{"compound": "Zr4S5SeTe2", "space_group": "Pm", "system": "sheet, 1 layer", "method": "rVV10", "remark": "doubtful", "E_vac − EF [eV]": 5.20}
{"compound": "RhLaGe", "space_group": "C2/m, No. 12", "system": "(001) slab, film 15.6 angstroms in thickness", "method": "HSE06 hybrid DFT", "E_vac − EF [eV]": 2.56}
{"compound": "CrAuTe2", "space_group": "R-3m, No. 166", "system": "(11-20) slab, film 5.9 angstroms in thickness", "method": "DFT (PBEsol)", "E_vac − EF [eV]": 4.90}
{"compound": "LaCaSe2", "space_group": "I4_1/amd, No. 141", "system": "(001) slab, film 17.8 angstroms in thickness", "method": "r2SCAN meta-GGA", "remark": "doubtful", "E_vac − EF [eV]": 2.19}